CsMnHP3O10 [C2, monoclinic], (100) surface plane, top layer a half layer of O, then P, O, a half layer of O and O, from the bulk band edges by r²SCAN+U → VBM depth below vacuum 8.37 eV
tetragonal TiSnO3, (100) surface plane, top layer SnO, then TiO2, from the bulk band edges by hybrid DFT (HSE06) → VBM depth below vacuum 4.97 eV